Task: estimate the DFT (PBEsol) result for a Zn dopant on a Ga site (Zn_Ga) in Ba3Ga2Ge2 (Immm) (1-in-10 replacement).
Answer: DOS within ~0.4 eV of E_F 0.503 states/eV per atom